Computed values

- Sc3Ir2In3 in #189, (10-10) facet, 19.2 Å thin film: DFT-PBEsol surface formation energy 1.7 J/m2
- YSc2In3N6 in #25, neutral Sc_In (site 3 of 3), 24-site supercell, all Δμ = 0 relative to the elemental phases: DFT-r2SCAN defect formation energy -4.3 eV
- CuPbF6 in #2, neutral Pb_Cu, 32-atom host supercell: DFT-PBEsol total spin magnetic moment of the cell 3 Bohr magnetons, maximum site-projected spin moment 0.773 Bohr magnetons
- VInO3 in #161: WC density of states N(E) averaged over approximately E_F ± 0.4 eV 0.550 states/eV per atom, electron spin polarization in an energy window around E_F 98.28 %, maximum site-projected spin moment 1.664 Bohr magnetons
- Cs2TeCl4I2 in #139, (101) facet, 6.3 Å thin film: DFT-HSE06 calculated smallest valence-to-conduction band gap at the same k-point 3.006 eV
- Na5LiO6 in R32: optB88-vdW formation energy from the elements -1.3 eV atom⁻¹
- Ni2Cu in #15, (001) facet, 8.1 Å thin film: MACE-MPA-0 (machine-learned potential) surface formation energy 1.8 J/m2
- HfPd2In in #123, Al_In, biaxially strained by +1.6% in the ordered crystal's own (001) plane, 1 out of 8: DFT-PBEsol lattice parameter a 3.401 Å, c-axis length 6.135 Å, ⟨d_NN⟩ (dopant site, 14-fold coordination) 2.992 Å, volumetric strain based on volume per atom -1.166 %
- Mo2CoNi2Si4 in #44: DFT-PBEsol bulk modulus 191 GPa
- PdV2S2Se4 in #12: rVV10 volume per atom 20 Å³ per atom
- K3Ir2O6 in #148, Ba_K, 1 of 12 replaced: DFT (LDA) (remark: doubtful: a missing or small moment may come from starting with too little spin, or none) total spin magnetic moment of the cell 0.000 Bohr magnetons, maximum site-projected spin moment 0.000 Bohr magnetons
- La2SeF2Cl2 in #166, two-dimensional (2D) nanosheet, 1-layer slab: HSE06+D3 calculated VBM–CBM gap 3.8 eV
- CdSnO3 in P21/m, Bi substituting for Sn, 1 in 6: DFT-r2SCAN lattice parameter a 5.861 Å, unit-cell parameter b 3.308 Å, c-axis length 8.368 Å, ⟨d_NN⟩ (dopant site, 6-fold coordination) 2.237 Å, volumetric strain based on volume per atom 2.392 %
- BiSeO in #139, As_Se, 1 of 10 replaced: vdW-DF-cx (remark: doubtful: the moment doesn't fit the electron count, so bands are partly filled on this k-mesh) total spin magnetic moment of the cell 0.781 Bohr magnetons, maximum site-projected spin moment 0.202 Bohr magnetons
- NbNi5 in #216, Mo_Nb, 1 of 4 replaced: DFT-HSE06 ΔE_sub 1.7 eV
- ZrTiSe3Te in #156, Hf_Ti, 1 of 4 replaced: DFT-r2SCAN (remark: doubtful: it includes the strain energy of another functional's geometry) ΔE_sub -0.6 eV
- NbVIr6 in #187: DFT-r2SCAN formation energy from the elements -0.6 eV atom⁻¹
- SbGaTe3 in #11, two-dimensional (2D) nanosheet, 1-layer slab: SCAN+rVV10 IP 4.9 eV
- Mn2AgAl3 in #123, (101) facet, 10.7 Å thin film: MS-B86bl (remark: doubtful: it includes the strain energy of another functional's geometry) surface formation energy 1.6 J/m2
- Pd3Ni3Ag2Sn4 in #10, neutral V_Ag (site 2 of 2), 24-site supercell, all Δμ = 0 relative to the elemental phases: PET-OMat-S (machine-learned potential) defect formation energy 0.4 eV
- V4GaS8 in F-43m, (001) surface, 9.5 Å film: DFT-PBEsol mean nearest-neighbor separation 2.255 Å, film thickness (nucleus to nucleus) 7.505 Å, shortest nearest-neighbor distance 2.181 Å
- Ti5CN4 in I4/mmm: r2SCAN+rVV10 formation energy from the elements -1.9 eV atom⁻¹
- Li2MnBr5 in #8: PBEsol+DMFT largest screened d-shell local moment in the paramagnetic phase 4.185 Bohr magnetons, maximum instantaneous local moment of a d shell 4.272 Bohr magnetons
- Nb2W2S7Te in #156: r2SCAN+D3(BJ)-ATM density of states N(E) averaged over approximately E_F ± 0.4 eV 0.428 states/eV per atom